DFT results

When NaCuO2 [P21/c] is calculated with Boltzmann equation in r²SCAN+U, the proportion of κ_lat due to intermode phonon tunnelling at room temperature (Boltzmann transport, r²SCAN+U) is 4.73 %, the ratio of the largest to the smallest principal lattice thermal conductivity at room temperature in r2SCAN with a Hubbard U correction is 2, the lowest directional κ_L at room temperature (r²SCAN+U) is 4.73 W/(m K), the mean relative phonon linewidth at room temperature (r2SCAN+U) is 1.5 % and the directionally averaged κ_L at room temperature (BTE, r2SCAN+U) is 6.67 W/(m K). We ran Boltzmann equation in r²SCAN+U on Ag2TiO3 [No. 185] and found that its proportion of κ_lat due to intermode phonon tunnelling at room temperature (Boltzmann transport, r²SCAN+U) is 21.73 %, its κ_L,max/κ_L,min at room temperature from the r²SCAN+U phonon BTE is 1.07, its lattice thermal conductivity along the least conductive direction at room temperature (BTE, r2SCAN+U) is 1.91 W/(m K), its mean fractional linewidth ⟨Γ/ω⟩ at room temperature from the r2SCAN+U phonon Boltzmann equation is 3.87 % and its average lattice thermal conductivity at room temperature (r2SCAN+U) is 1.95 W/(m K). We ran Boltzmann equation in r²SCAN+U on Ba2MnTaO6 [No. 139] and found that its proportion of κ_lat due to intermode phonon tunnelling at room temperature (Boltzmann transport, r²SCAN+U) is 4.67 % and its mean fractional linewidth ⟨Γ/ω⟩ at room temperature from the r2SCAN+U phonon Boltzmann equation is 1.70 %. When Ba2SrY2Cu2PtO10 [No. 12] is calculated with Boltzmann equation in r²SCAN+U, the proportion of κ_lat due to intermode phonon tunnelling at room temperature (Boltzmann transport, r²SCAN+U) is 10.29 % and the mean fractional linewidth ⟨Γ/ω⟩ at room temperature from the r2SCAN+U phonon Boltzmann equation is 2.02 %. When MgMnF4 [No. 13] is calculated with Boltzmann equation in r²SCAN+U, the proportion of κ_lat due to intermode phonon tunnelling at room temperature (Boltzmann transport, r²SCAN+U) is 8.53 % and the mean fractional linewidth ⟨Γ/ω⟩ at room temperature from the r2SCAN+U phonon Boltzmann equation is 2.15 %. We ran Boltzmann equation in r²SCAN+U on CuBe2CoO4 [No. 160] and found that its proportion of κ_lat due to intermode phonon tunnelling at room temperature (Boltzmann transport, r²SCAN+U) is 0.19 %, its κ_L,max/κ_L,min at room temperature from the r²SCAN+U phonon BTE is 2.30, its lattice thermal conductivity along the least conductive direction at room temperature (BTE, r2SCAN+U) is 54.36 W/(m K), its mean fractional linewidth ⟨Γ/ω⟩ at room temperature from the r2SCAN+U phonon Boltzmann equation is 0.64 % and its average lattice thermal conductivity at room temperature (r2SCAN+U) is 101.5 W/(m K). When ZrWO4 [I41/amd] is calculated with Boltzmann equation in r²SCAN+U, the proportion of κ_lat due to intermode phonon tunnelling at room temperature (Boltzmann transport, r²SCAN+U) is 7.70 % and the mean relative phonon linewidth at room temperature (r2SCAN+U) is 2.4 %. When Lu3BiMo2O12 [No. 2] is calculated with Boltzmann equation in r²SCAN+U, the proportion of κ_lat due to intermode phonon tunnelling at room temperature (Boltzmann transport, r²SCAN+U) is 23.98 %, the κ_L,max/κ_L,min at room temperature from the r²SCAN+U phonon BTE is 2.18, the lattice thermal conductivity along the least conductive direction at room temperature (BTE, r2SCAN+U) is 1.58 W/(m K), the mean relative phonon linewidth at room temperature (r2SCAN+U) is 2.4 % and the average lattice thermal conductivity at room temperature (r2SCAN+U) is 2.53 W/(m K). When WSi2O6 [No. 15] is calculated with Boltzmann equation in r²SCAN+U, the proportion of κ_lat due to intermode phonon tunnelling at room temperature (Boltzmann transport, r²SCAN+U) is 7.00 % and the mean fractional linewidth ⟨Γ/ω⟩ at room temperature from the r2SCAN+U phonon Boltzmann equation is 1.70 %. When CaCuPt2O6 [No. 12] is calculated with Boltzmann equation in r²SCAN+U, the proportion of κ_lat due to intermode phonon tunnelling at room temperature (Boltzmann transport, r²SCAN+U) is 1.00 % and the mean fractional linewidth ⟨Γ/ω⟩ at room temperature from the r2SCAN+U phonon Boltzmann equation is 0.70 %. When Co3Mn5O16 [No. 8] is calculated with Boltzmann equation in r²SCAN+U, the proportion of κ_lat due to intermode phonon tunnelling at room temperature (Boltzmann transport, r²SCAN+U) is 0.72 % and the mean fractional linewidth ⟨Γ/ω⟩ at room temperature from the r2SCAN+U phonon Boltzmann equation is 0.44 %. We ran Boltzmann equation in r²SCAN+U on SmBiV2W2O12 [Pc] and found that its proportion of κ_lat due to intermode phonon tunnelling at room temperature (Boltzmann transport, r²SCAN+U) is 15.30 % and its mean relative phonon linewidth at room temperature (r2SCAN+U) is 2.1 %.